Calculated properties

Q: What does PBEsol give for the (100) surface of Cd5SSe4 (#71) (3.9 Å film)?
A: The electron affinity is 4.07 eV.

Task: estimate the GFN1-xTB (tight binding) result for GeSi8C (#8).
Answer: density of states within about 0.4 eV of the Fermi level 0.107 states/eV per atom